First-principles data

thortveitite-type Sc$_2$Ge$_2$O$_7$, W-for-Ge substitution, 1 out of 6 / r2SCAN+D3(BJ) (remark: doubtful: it includes the strain energy of another functional's geometry) / substitution energy: 1.36 eV
CeNiAlSi3 (space group Cmcm) / OFR2 (remark: doubtful: the average over energy may be far from the value at the Fermi level itself, and can even change the other way) / density of states within about 0.4 eV of the Fermi level: 0.808 states/eV per atom
tetragonal Pt$_{12}$TaY$_3$ (space group #123), neutral antisite Pt on the Y sublattice (site 2 of 2), 32 atoms/cell / optB88-vdW / density of states within about 0.4 eV of the Fermi level: 0.632 states/eV per atom
monoclinic VTeSe$_4$ (space group #12), 2D sheet, 1-layer slab / rVV10 / net moment: 0.17 μB/atom
monoclinic TaTiO$_4$ (space group #13), (010) facet, film thickness 5.6 Å / HSE06 hybrid DFT / largest spin moment on one atom: 0.724 μB
rhombohedral Y$_8$As$_4$P$_3$S (space group #166), neutral antisite As on the P sublattice, 32-atom supercell, referenced to the pure elements / HSE06 hybrid DFT (remark: doubtful: it includes the strain energy of another functional's geometry) / defect formation energy: 0.13 eV
rhombohedral ReSc$_6$O$_{12}$ (space group #148), (10$\bar{1}$1) facet, film thickness 11.7 Å / HSE06 hybrid DFT / ionization energy: 5.87 eV
rhombohedral Ag$_3$Sc$_2$Mg$_2$ (space group #166), (10$\bar{1}$1) facet, film thickness 8.1 Å / HSE06 hybrid DFT / work function: 3.49 eV
HfGe$_2$BiO$_8$, thin (100)-oriented layer, about 10 Å thick, with sulfur in place of the outermost oxygen / r2SCAN meta-GGA (remark: doubtful) / density of states within about 0.2 eV of the Fermi level: 0.257 states/eV per atom
AuPd2InSn2, (10-10) film, about 12 Å thick (on the ordered crystal's own axes), with Bi for the outermost Sn / DFT (PBEsol) / density of states within about 0.2 eV of the Fermi level: 0.324 states/eV per atom
As3BiIr4S4 (space group R3) / MGGAC / hole mass (harmonic mean over directions): 0.684 m_e
monoclinic Pt$_4$VS$_3$Se$_7$ (space group #8), Bi-for-Pt substitution (site 4 of 4), dopant: Bi, 25% / rVV10 / density of states within about 0.4 eV of the Fermi level: 0.487 states/eV per atom / spin polarisation near the Fermi level: 33.90 % / net spin moment of the cell: 1.27 μB / largest spin moment on one atom: 1.366 μB
Y3PAs2 (space group Immm) / r2SCAN meta-GGA / volume: 24.1 Å³/atom
tetragonal Pt$_5$Co (space group #123) / PBEsol+DMFT / largest lasting moment of a d shell in the paramagnet: 1.361 μB / largest instantaneous moment of a d shell: 1.803 μB / mass enhancement of the quasiparticles: 1.952
V2MoB4 (space group Immm), (100) surface, 6.0 Å film / DFT (PBEsol) / surface energy: 3.83 J/m2
CaGe2O5 (space group P-1), Ag substituting for Ge (site 3 of 3), 1 in 8 / TASK / net spin moment of the cell: 1 μB / largest spin moment on one atom: 0.630 μB
Ni5GaSe8 (space group I-4m2), P substituting for Se (next to 1 Ga and 3 Ni), 1 in 16 / HSE12s / density of states within about 0.4 eV of the Fermi level: 0.351 states/eV per atom
beta-AuTi$_3$ (space group #223), Ag-for-Ti substitution, 1 out of 24 / r2SCAN meta-GGA / substitution energy: 1.21 eV
monoclinic SnPbSr$_2$O$_6$ (space group #14), neutral antisite Pb on the Sn sublattice, 40 atoms/cell / r2SCAN meta-GGA / mean outward shift of the defect site's first shell of neighbours: 0.077 Å / largest shift of a host atom: 0.106 Å
Mn4CoAl5 (space group P4/mmm), (110) surface, 5.8 Å film / r2SCAN meta-GGA / mean distance to the nearest neighbour: 2.568 Å / distance between the film's outermost nuclei: 4.076 Å / shortest distance between two atoms: 2.388 Å
Co$_2$Ge, thin (100)-oriented layer, thickness: approx. 7 Å / HSE06 hybrid DFT (remark: doubtful: the run may have ended in a false, metastable or unconverged electronic or spin state) / work function: 4.48 eV
tetragonal CoRh (space group #123) / r2SCAN meta-GGA / energy of formation: 0.01 eV/atom
monoclinic ScLiAs$_2$O$_7$ (space group #5) / HSE06 hybrid DFT / calculated widest gap near the Fermi level: 5.975 eV / calculated gap between filled and empty levels: 5.975 eV
triclinic ZrS$_2$I$_2$ (space group #2) / HSE03 / calculated widest gap near the Fermi level: 1.847 eV / calculated gap between filled and empty levels: 1.847 eV